Computed values

NaHgS (space group C2/m) was studied in HSE06, where its V/N equals 28 Å3/atom. Within HSE06, cubic perovskite CaRuO3 is found to have a formation enthalpy of -1.8 eV per atom. Hf2InP (space group P63/mmc) (+1.5% biaxial strain in the (0001) plane) was studied in r2SCAN, where its ε⊥ (normal to the (0001) plane) equals -1.449 %. In2Te5 (space group Cmc21) was studied in rev-vdW-DF2, where its CBM effective mass equals 0.26 mₑ. Within PBEsol, Ga4AlBN4Sb2 (space group Cm) is found to have a formation enthalpy of -0.1 eV per atom. CdHgSe2 (space group P-4m2) was studied in Stillinger-Weber (force field), where its bulk modulus equals 53 GPa. Within SevenNet-0 (machine-learned potential), Ag4NpO5 (space group I4/m) is found to have a V/N of 15 Å3/atom. MnIr2Zn (space group R-3m) was studied in SOGGA11, where its net magnetic moment μ equals 0.0 μB per atom.